Calculated properties

[r²SCAN] amorphous multicomponent oxide with In, Ga and Zn cations in a mole ratio of 3:2:1, In atom (bonded to 6 O; 3.33 Å from the defect) at an O vacancy holding one H (charge -1; as H on metal; the missing O was bonded to 2 In and 2 Ga; nearest metals Ga at 1.6 Å, Ga at 1.7 Å, In at 2.5 Å, In at 2.9 Å and In at 3.5 Å) (remark: not checked against measurements; a learned potential made the glass; metals trap two of the electrons, and in HSE06 such forms are almost never as stable as charge +1; includes a lasting rearrangement of the glass; without the cell's charged background, about 0.2 eV higher per unit of positive charge; with the core hole its sign may differ): initial-state In 1s binding energy relative to the average for indium in the defect-free film = -0.37 eV, initial-state ΔBE(In 1s) vs. the same atom without the defect = 0.45 eV
[PBE0-D3(BJ)/SMD//B3LYP-D4] the aqueous oxidation of the Si-P bond of SiH2(OH)-PH2 (a cluster model of phosphorus-doped silicon) by H2SO5, 3 further explicit waters, etchant at 1 mol/L, its parts already together, multistep oxidation (remark: this method missed its lab check): free energy of the product complex with respect to the isolated reactants at 25 °C = -407.3 kJ mol⁻¹